First-principles data

Fe2Co5Ir (I4/mmm) was studied in DFT (r2SCAN), where its Fe-3d N(E_F) per eV per Fe atom equals 0.31, its Co-3d N(E_F) per eV per Co atom equals 0.65 and its Ir-5d N(E_F) per eV per Ir atom equals 0.63.